DFT results

With AM05, we obtain for magnesium titanate (MgTiO3) [#63] an electron effective mass m* of 1.12 m_e.
With GAM, we obtain for Ti3Pd4 [#139] a V/N of 16.1 Å3/atom.
Calculations on Mg3BN3 [P4/mmm] (+1.5% biaxial strain in the (100) plane) with r2SCAN yield a lowest Γ-point phonon frequency excluding acoustic modes (imaginary reported as negative) of 149.8 cm-1.
With WC, we obtain for K2NiF4-type calcium orthogermanate (+0.75% equibiaxial strain in (100)) a directional harmonic mean hole mass ⟨1/m_h*⟩⁻¹ of 1.250 m_e.
Calculations on CsV2S2O [#123] with LDA yield a net magnetic moment μ of 0.00 Bohr magnetons per atom.
Calculations on Co4Si [#87] (spin-polarized, FM) with r2SCAN yield a length of lattice vector a of 5.486 Å, a lattice parameter c of 3.596 Å, a crystal density of 8.097 g/cm3 and an avg. NN distance r_NN of 2.432 Å.
With AM05, we obtain for Re5Fe [Cmmm] (remark: doubtful: it includes the strain energy of another functional's geometry) a formation energy of 0.09 eV/atom.
With LDA, we obtain for CoAu3 [#221] (remark: not the ground state; doubtful) a net magnetic moment μ of 0.42 Bohr magnetons per atom.
With r2SCAN, we obtain for Cd2HgZnS4 [#6] (ordered Pm structure with 62% unlike-atom pairs) a V/N of 24.0 Å3/atom.
Calculations on Pb3Zn5S8 [#156] with PET-OMat-S (machine-learned potential) yield a formation energy of -0.60 eV/atom.
Calculations on C13H10N4O5 [C2] with r2SCAN+D3(BJ) (remark: doubtful) yield a directional harmonic mean hole mass ⟨1/m_h*⟩⁻¹ of 3.620 m_e.
Calculations on Ba2AuN [#160] with PBEsol yield a directional harmonic mean hole mass ⟨1/m_h*⟩⁻¹ of 0.867 m_e, a G_Hill of 16.17 GPa, a modulus of elasticity (Hill average) of 42.96 GPa, a total energy with respect to the R-3m structure of 0.55 meV/atom and a ν_H of 0.329.
Calculations on TiAg [#166] with EAM (force field) yield a G_Hill of 31.13 GPa, a modulus of elasticity (Hill average) of 85.26 GPa, a total energy with respect to the P4/mmm structure of -23.68 meV/atom, a ν_H of 0.369, a polycrystalline longitudinal sound velocity of 4.535 km s⁻¹ and a polycrystalline shear wave velocity of 2.063 km s⁻¹.
Calculations on TiRu6Si5 [#65] (ε_[010] = -1%, uniaxial) with r2SCAN yield a V/N of 12.6 Å3/atom.
With HSE06+D3(BJ), we obtain for Hf4ZrSSe9 [#156] a V/N of 23.5 Å3/atom.
With PBEsol, we obtain for Co2AlSi [Fm-3m] (spins ferromagnetic) a formation energy of -0.60 eV/atom.